First-principles data

With our DFT code (LDA, rigid bands), we obtain for the 2% tensile-strained Br–Ge1Si2–Br slab with a sheet electron concentration of 25×10¹² cm⁻² a ΔE_g (Stark) of 57 meV, an applied gate bias of 0.894 V and a capacitive equivalent oxide thickness (CET) of 1.44 nm.
With our DFT code (LDA, charged gate), we obtain for CN|Si2|Br at +2% strain with 20×10¹² holes per cm² a ΔE_g (Stark) of -28 meV, an applied gate bias of -6.23 V and a capacitive equivalent oxide thickness (CET) of 1.72 nm.
With our DFT code (LDA, rigid bands), we obtain for CN|Ge1Si1|H at −3% strain with 6×10¹² holes per cm² a ΔE_g (Stark) of 65 meV.
With VASP (PBE, rigid bands), we obtain for H|Si3|CH3 at −1% strain with 15×10¹² holes per cm² a ΔE_g (Stark) of -25 meV, an applied gate bias of -1.25 V and a capacitive equivalent oxide thickness (CET) of 1.74 nm.
Calculations on H/Ge1Si1/H at a sheet electron density of 1.25×10¹³ cm⁻² with VASP (PBE, rigid bands) yield a ΔE_g (Stark) of 31 meV and a capacitive equivalent oxide thickness (CET) of 1.67 nm.